First-principles data

* isolated neutral Sb–Ta atom pair, lowest electronic state found, positive if the Ta end is positive: scalar-relativistic r2SCAN dipole moment (1.5 Å apart) -0.22 D, dipole moment (1.6 Å apart) 0.27 D, dipole moment (1.8 Å apart) 1.78 D, dipole moment (2 Å apart) 2.90 D, dipole moment (2.2 Å apart) 3.53 D, dipole moment (2.4 Å apart) 3.90 D
* gaseous SiMe2(OMe), name: methoxodimethylsilicon: ωB97M-V without VV10//ωB97X-D3(BJ) dipole moment 1.01 D
* gaseous Hf(OSiH3)Cl3: ωB97X-D3(BJ) dipole moment 2.04 D
* gaseous GaC9H16NO, the monomer of Ga2(C7H10NO)2(Me)4 (C7H10NO has SMILES [O-]N=C1CC2CCC1C2), from the crystal with space group C2/c, 2 formula units per primitive cell: rev-vdW-DF2 dipole moment 2.43 D
* isolated neutral Be–Rb atom pair, lowest electronic state found, positive if the Rb end is positive: scalar-relativistic r2SCAN dipole moment (2.4 Å apart) 7.54 D, dipole moment (2.6 Å apart) 7.94 D, dipole moment (2.8 Å apart) 3.12 D, dipole moment (3 Å apart) 3.52 D
* gaseous InH(NMe2)2, name: bis(dimethylamido)hydridoindium: ωB97M-V without VV10//ωB97X-D3(BJ) dipole moment 0.10 D
* gaseous WO2I2: PBE0-D3(BJ) dipole moment 2.52 D, HOMO energy -8.41 eV, theoretical HOMO-LUMO gap 4.86 eV, zero-point energy 20.7 kJ/mol, standard entropy at 298 K 380 J/(mol K), harmonic wavenumber of the strongest infrared band 1019 cm-1
* isolated neutral B–Tl atom pair, lowest electronic state found, positive if the Tl end is positive: scalar-relativistic r2SCAN dipole moment (0.2 Å apart) 0.05 D, dipole moment (0.25 Å apart) -0.18 D, dipole moment (0.3 Å apart) -0.39 D, dipole moment (0.35 Å apart) -0.29 D, dipole moment (0.4 Å apart) -0.14 D, dipole moment (0.45 Å apart) -0.05 D
* isolated neutral P–Pd atom pair, lowest electronic state found, positive if the Pd end is positive: scalar-relativistic r2SCAN dipole moment (0.6 Å apart) 2.20 D, dipole moment (0.7 Å apart) 2.95 D, dipole moment (0.8 Å apart) 4.30 D, dipole moment (0.9 Å apart) -0.41 D, dipole moment (1 Å apart) -0.24 D, dipole moment (1.1 Å apart) 0.17 D
* gaseous Cu2(iPr-amd)2, from the crystal with space group C2/c, 4 formula units per primitive cell: rev-vdW-DF2 dipole moment 0.00 D, mean Cu-N bond length 1.878 Å, mean bridged Cu-Cu distance 2.413 Å
* isolated neutral Au–Hg atom pair, lowest electronic state found, positive if the Hg end is positive: scalar-relativistic r2SCAN dipole moment (1.6 Å apart) 0.40 D, dipole moment (1.8 Å apart) 0.61 D, dipole moment (2 Å apart) 0.79 D, dipole moment (2.2 Å apart) 0.96 D, dipole moment (2.4 Å apart) 1.10 D, dipole moment (2.6 Å apart) 1.20 D
* isolated neutral N–I atom pair, lowest electronic state found, positive if the I end is positive: scalar-relativistic r2SCAN dipole moment (1.1 Å apart) 1.17 D, dipole moment (1.2 Å apart) 1.76 D, dipole moment (1.3 Å apart) 2.16 D, dipole moment (1.4 Å apart) 2.38 D, dipole moment (1.5 Å apart) 2.47 D, dipole moment (1.6 Å apart) 2.44 D
* gaseous GeMe3(OH), name: hydroxytrimethylgermane: ωB97M-V without VV10//ωB97X-D3(BJ) dipole moment 1.81 D
* gaseous AuCl(CO), name: carbonylchlorogold: ωB97M-V without VV10//ωB97X-D3(BJ) dipole moment 4.34 D
* gaseous TiCl3: PBE0-D3(BJ) dipole moment 0.00 D, HOMO energy -7.67 eV, theoretical HOMO-LUMO gap 4.49 eV, zero-point energy 9.9 kJ/mol, standard entropy at 298 K 333 J/(mol K)
* gaseous Zn2(C7H12NS2)4 (C7H12NS2 has SMILES CC1CCN(C(=S)[S-])CC1), from the crystal with space group P-1, 1 formula unit per primitive cell: rev-vdW-DF2 dipole moment 0.00 D, mean Zn-S bond length 2.374 Å
* gaseous TaCl4F, the monomer of Ta4Cl16F4, from the crystal with space group I-4, 1 formula unit per primitive cell: rev-vdW-DF2 dipole moment 0.30 D, lowest harmonic wavenumber 68 cm-1
* gaseous SnMe(SiH3), name: methyl(silyl)tin: ωB97M-V without VV10//ωB97X-D3(BJ) dipole moment 1.08 D
* gaseous Zr(NEtMe), name: (ethylmethylamido)zirconium: ωB97M-V without VV10//ωB97X-D3(BJ) (remark: a ground state's spin is unsure) dipole moment 1.74 D
* gaseous InH2I, name: dihydridoiodoindium: ωB97M-V without VV10//ωB97X-D3(BJ) dipole moment 2.15 D
* gaseous Si(NMe2)3(dmae), dmae: 2-dimethylaminoethoxo: PBE0-D3(BJ) dipole moment 1.12 D, HOMO energy -5.89 eV, theoretical HOMO-LUMO gap 5.63 eV, zero-point energy 1036.1 kJ/mol, standard entropy at 298 K 637 J/(mol K), harmonic wavenumber of the strongest infrared band 3012 cm-1
* gaseous cyclohexene: ωB97M-V without VV10//ωB97X-D3(BJ) dipole moment 0.35 D, mean static electronic polarizability 10.6 Å³
* gaseous WCl5(NiPr2): PBE0-D3(BJ) dipole moment 6.28 D, HOMO energy -7.88 eV, theoretical HOMO-LUMO gap 3.45 eV, zero-point energy 534.9 kJ/mol, standard entropy at 298 K 577 J/(mol K), harmonic wavenumber of the strongest infrared band 352 cm-1
* gaseous W(N(SiH3)2)Cl4: ωB97X-D3(BJ) dipole moment 4.29 D
* gaseous Ga(SiMe3)Cl2, name: dichloro(trimethylsilyl)gallium: ωB97M-V without VV10//ωB97X-D3(BJ) dipole moment 4.64 D
* gaseous BCl2(NC4H8), NC4H8: pyrrolidino: PBE0-D3(BJ) dipole moment 3.67 D, HOMO energy -7.33 eV, theoretical HOMO-LUMO gap 6.98 eV, zero-point energy 335.0 kJ/mol, standard entropy at 298 K 378 J/(mol K), harmonic wavenumber of the strongest infrared band 1500 cm-1
* gaseous SBr2: PBE0-D3(BJ) dipole moment 0.02 D, HOMO energy -7.00 eV, theoretical HOMO-LUMO gap 4.14 eV, zero-point energy 5.9 kJ/mol, standard entropy at 298 K 304 J/(mol K), harmonic wavenumber of the strongest infrared band 431 cm-1
* gaseous AlMe3(C2H4), name: (ethylene)trimethylaluminium: ωB97M-V without VV10//ωB97X-D3(BJ) dipole moment 2.26 D
* gaseous Ba(C5Me5)2(C4H13N3) (C4H13N3 has SMILES NCCNCCN), from the crystal with space group C2/c, 4 formula units per primitive cell, an ordered model of a disordered crystal: rev-vdW-DF2 dipole moment 7.06 D, mean Ba-C bond length 3.017 Å, mean Ba-N bond length 2.932 Å
* gaseous GeH2(SiH3), name: dihydrido(silyl)germanium: ωB97M-V without VV10//ωB97X-D3(BJ) dipole moment 0.21 D
* isolated neutral Cu–Se atom pair, lowest electronic state found, positive if the Se end is positive: scalar-relativistic r2SCAN dipole moment (0.6 Å apart) 0.09 D, dipole moment (0.7 Å apart) 0.53 D, dipole moment (0.8 Å apart) 0.86 D, dipole moment (0.9 Å apart) 0.23 D, dipole moment (1 Å apart) -0.36 D, dipole moment (1.1 Å apart) -1.00 D
* gaseous ZrCl2(NH2)2: PBE0-D3(BJ) dipole moment 3.33 D, HOMO energy -7.86 eV, theoretical HOMO-LUMO gap 6.44 eV, zero-point energy 135.0 kJ/mol, standard entropy at 298 K 396 J/(mol K), harmonic wavenumber of the strongest infrared band 492 cm-1